First-principles data

compound  space group  theory  result
La6ZnIn  I4/mmm  DFT-r2SCAN  calculated band gap 0.00 eV
KSi2BO6  P212121  DFT-r2SCAN  gap slope with pressure 86.5 meV/GPa; calculated gap slope with log volume -5.28 eV; calculated least direct gap slope with log volume -6.17 eV; hydrostatic bulk modulus 61.0 GPa
wurtzite-stannite Ag₂HgSnSe₄  -  HSE06 + SOC  hole mass in the heaviest direction 1.3 m_e; hole density of states mass 0.53 m_e; effective density of valence states at 300 K 9.6e+18 per cm³
orthorhombic ordered Ga₀.₅Al₀.₅Br₂  Pnna  r2SCAN+rVV10  mean electron effective mass 1.20 electron masses
samarium gallium garnet (Sm₃Ga₅O₁₂)  -  DFT-r2SCAN  distance to the next valence band 0.00 eV
orthorhombic ordered Rb₀.₇₅K₀.₂₅Br  Cmmm  r2SCAN+rVV10  mean Bader charge (Rb) 0.83 e; mean Bader charge (K) 0.85 e; mean Bader charge (Br) -0.84 e
rhombohedral In₂TaNb₂S₆  R32  r2SCAN+rVV10  states at the Fermi level per eV per atom of its element (In 5s) 0.033; states at the Fermi level per eV per atom of its element (In 5p) 0.051; states at the Fermi level per eV per atom of its element (Ta 5d) 0.63; states at the Fermi level per eV per atom of its element (Nb 4d) 0.76; states at the Fermi level per eV per atom of its element (S 3p) 0.073
triclinic NH₄B₆PO₁₀(OH)₄·H₂O  P1̄  r2SCAN+rVV10  formation energy -1.86 eV per atom
monoclinic K₃Ac₂InS₆  C2/m  r2SCAN+rVV10  distance to the next valence band 0.00 eV
AgBO2  C2/m  DFT-r2SCAN  energy above hull 76 meV/atom; cohesive energy 5.29 eV/atom; density 5.10 g/cm³
monoclinic K₂Be₂F₇  C2/m  DFT-r2SCAN  nearest neighbours (Be–F) 1.50 Å; nearest neighbours (K–F) 2.65 Å
monoclinic CaMg₁₁Zn  C2/m  DFT-r2SCAN  formation energy -0.04 eV per atom
triclinic C₂₂H₂₂CuN₈O₄  P1̄  r2SCAN+rVV10  mean Bader basin volume (Cu) 11.3 Å³; mean Bader basin volume (C) 9.1 Å³; mean Bader basin volume (O) 13.7 Å³; mean Bader basin volume (N) 13.8 Å³; mean Bader basin volume (H) 6.3 Å³
orthorhombic Y₃Zn₃Al₂  Cmcm  DFT-r2SCAN  field gradient Vzz (Al) 1.31 ×10²¹ V/m²; field gradient's asymmetry (Al) 0.68; quadrupole coupling size (Al) 4.65 MHz; highest NQR line (Al) 1.30 MHz
TiGaSb  P4/nmm  DFT-r2SCAN  formation energy -0.34 eV per atom
Sr4AmTi5O15  C2/m  r2SCAN+U  net magnetic moment 0.28 μB per atom
tetragonal La₂MgSn₈  P4/mmm  DFT-r2SCAN  mean Bader charge (La) 1.34 e; mean Bader charge (Mg) 1.54 e; mean Bader charge (Sn) -0.53 e
Tb3FeAlS7  P63  DFT-r2SCAN  nearest neighbours (Al–S) 2.23 Å; nearest neighbours (Fe–S) 2.48 Å; nearest neighbours (Tb–S) 2.76 Å
tetragonal Mg₄CrRh₅  P4/mmm  DFT-r2SCAN  log moment slope with log volume 0.84; hydrostatic bulk modulus 138 GPa
orthorhombic CuSnAs₂  Pmn2₁  DFT-r2SCAN  mean Bader charge (Cu) 0.22 e; mean Bader charge (Sn) 0.74 e; mean Bader charge (As) -0.48 e
monoclinic La₄GaTe₂Se  P2/m  r2SCAN+rVV10  colour CIELAB (L*) 60; colour CIELAB (a*) 1; colour CIELAB (b*) 9; colour CIELAB (C*) 9
cubic CaRhPdIn  F4̄3m  DFT-r2SCAN  formation energy -0.58 eV per atom
orthorhombic TlAg₂AsSe₄  I222  r2SCAN+rVV10  states at the Fermi level per eV per atom of its element (Tl 6s) 0.00; states at the Fermi level per eV per atom of its element (Tl 6p) 0.012; states at the Fermi level per eV per atom of its element (Ag 4d) 0.005; states at the Fermi level per eV per atom of its element (As 4s) 0.032; states at the Fermi level per eV per atom of its element (As 4p) 0.001; states at the Fermi level per eV per atom of its element (Se 4p) 0.029
monoclinic K₃Ni₂O₄  P2₁/m  r2SCAN+U  elastic constant (C46) 8.6 GPa
orthorhombic SrNiRh  Imma  DFT-r2SCAN  formation energy -0.14 eV per atom
monoclinic Ba₄YNp₃O₁₂  C2/m  DFT-HSE06  calculated band gap 2.37 eV
hexagonal YPt₃Al₂  P6₃/mmc  DFT-r2SCAN  reflectance (450 nm) 43 %; reflectance (550 nm) 41 %; reflectance (633 nm) 51 %; reflectance (650 nm) 53 %
orthorhombic Pd₃PtB  Immm  DFT-r2SCAN  formation energy -0.24 eV per atom
monoclinic Tb₅O₄(SeO₃)₂Cl₃  C2/m  DFT-r2SCAN  elastic constant (C11) 147 GPa; elastic constant (C12) 72.6 GPa; elastic constant (C13) 31.1 GPa; elastic constant (C22) 173 GPa; elastic constant (C23) 25.5 GPa; elastic constant (C33) 102 GPa
cubic MoFe₂  Fd3̄m  DFT-r2SCAN  formation energy 0.15 eV per atom
rhombohedral Mg₄RhPd₃  R3̄m  DFT-r2SCAN  mean interband ε2 from 800 to 2500 nm 32
Zr6RuCl15  Im-3m  r2SCAN+rVV10  volume 24.7 Å³ per atom